DFT results

TiNbSi4 in F222
functional: PBEsol
enthalpy of formation: -0.67 eV/atom